First-principles data

1. reaction Ir(CH2CHCH2)3(g) + 21/2 O2(g) → Ir(s) + 9 CO2(g) + 9/2 H2(g) + 3 H2O(g): CCSD(T) with measured sublimation enthalpies reaction enthalpy at 298 K -46.30 eV
2. hydroxylated bixbyite Y2O3(111), with 3.1 bridging OH per nm², after replacing 0.5 OH per nm² by Br, surface area of 1.94 nm² per cell: r2SCAN+rVV10 valence band maximum of the slab's upper half relative to vacuum -5.51 eV, conduction band edge of the slab's upper half on the absolute (vacuum) scale -1.36 eV
3. few-layer MoSe2 (5 layers, AbA BcB AbA CaC AbA stacking order), bottom-up stacking notation, uppercase anions: rev-vdW-DF2 (remark: not checked against measurements; sensitive to the choice of valence shells) binding energy per interface between layers 22.60 meV/Å²
4. the reactant complex of the gas-phase ligand exchange MoH2Cl2 + AlH3 → MoH3Cl + AlH2Cl, triplet: ωB97X-D3(BJ) d(Al–Cl) for the bond formed by the reaction 3.97 angstrom, Al-Cl MBO (bond formed on reaction) 0.00
5. the reaction Ti(N(CH3)2)Cl* → Ti(N(CH3)2)* + Cl* on Si/Ti-terminated Ti5Si3(0001): r2SCAN+rVV10//rev-vdW-DF2 (remark: this method puts whole depositions too far uphill; run without spin, with rev-vdW-DF2's change with spin added; the program warned about an electronic state) surface reaction energy ΔE, each adsorbate in its own cell -0.36 eV
6. Ru(0001)-(2×2)-O (hcp hollow, 1/4 ML), band of the symmetric Si-C stretch of CH3 bonded to Si (one mode per cell) at the reacting site after the step SiMe3(NMe2) → SiMe3* + NMe2*, in-plane cell area of 1.0 nm²: DFT-PBEsol (remark: the product may have lower forms) average length of the bonds undergoing the stretching vibration 1.864 angstrom
7. an adlayer of CH3CH(CH2)CH3 on Al-terminated Ni2Al3(10-11), 1.21 nm² cell: rev-vdW-DF2 (remark: a forced packing, past saturation) Φ at 5.8 adsorbates per nm² 3.89 eV, mean Bader partial charge summed over each adsorbate, at 5.8 adsorbates per square nanometer -0.75 e, Φ at 6.6 adsorbates per nm² 3.83 eV, mean Bader partial charge summed over each adsorbate, at 6.6 adsorbates per square nanometer -0.72 e, Φ at 8.3 adsorbates per nm² 4.03 eV, mean Bader partial charge summed over each adsorbate, at 8.3 adsorbates per square nanometer -0.69 e
8. alpha-quartz SiO2 (P3221), As on Si's site next to Zr on Si's site, net spin 0 μB at charge +1 and 1 μB at charge 0: hybrid DFT (HSE06) (remark: one charge is never the lowest (negative U); such energies were too low in their lab check) vertical optical emission energy, conduction band to defect, charge +1 before capture 0.88 eV, vertical optical transition energy for electron ionization at q = 0 6.51 eV, vertical emission energy for radiative hole capture at charge state 0 1.31 eV, vertical photoionization energy for hole emission from charge state +1 6.94 eV